{"formula": "Ba1 Bi1 Hg1 Na1", "sg": "F-43m", "xc": "PET-MAD-S 1.6 (machine-learned potential)", "polycrystalline shear modulus in the Voigt-Reuss-Hill approximation [GPa]": 5.89, "Hill-averaged Young's modulus [GPa]": 16.28, "elastic stiffness coefficient c11 [GPa]": 45.75, "elastic stiffness coefficient c12 [GPa]": 11.95, "elastic stiffness coefficient c44 [GPa]": 2.36, "Voigt-Reuss-Hill Poisson ratio ν_VRH": 0.383}
{"formula": "Ba2 O6 Ru1 Sr1", "sg": "R-3", "xc": "MACE-MPA-0 (machine-learned potential)", "remark": "not the ground state", "polycrystalline shear modulus in the Voigt-Reuss-Hill approximation [GPa]": 14.92, "Hill-averaged Young's modulus [GPa]": 42.57, "elastic stiffness coefficient c11 [GPa]": 130.6, "elastic stiffness coefficient c12 [GPa]": 85.11, "elastic stiffness coefficient c13 [GPa]": 73.62, "elastic stiffness coefficient c33 [GPa]": 139.9}
{"formula": "Fe1 Sb1 Y3", "sg": "Pm-3m", "xc": "PET-OMat-S (machine-learned potential)", "polycrystalline shear modulus in the Voigt-Reuss-Hill approximation [GPa]": 22.71, "Hill-averaged Young's modulus [GPa]": 59.48, "Voigt-Reuss-Hill Poisson ratio ν_VRH": 0.309, "longitudinal wave speed cL in a polycrystal [km/s]": 3.850, "polycrystalline shear wave velocity [km/s]": 2.022, "θD from elastic constants [K]": 225.6}
{"formula": "FrRb2I2Br", "sg": "Cm", "xc": "DFT-PBEsol", "polycrystalline shear modulus in the Voigt-Reuss-Hill approximation [GPa]": 5.24, "Hill-averaged Young's modulus [GPa]": 13.57, "maximum phonon frequency at Γ (simulation cell) [cm-1]": 93.89, "excess enthalpy over a mechanical mixture of P-3m1 FrRb2Br3 and P-3m1 FrRb2I3 [meV atom⁻¹]": 6.967, "Voigt-Reuss-Hill Poisson ratio ν_VRH": 0.294, "longitudinal wave speed cL in a polycrystal [km/s]": 2.084}